We ran DFT-HSE06 on BiRuO4 [No. 15] and found that its calculated bandgap is 1.20 eV.
We ran DFT-HSE06 on FePdAgAu [P4mm] and found that its calculated bandgap is 0.00 eV.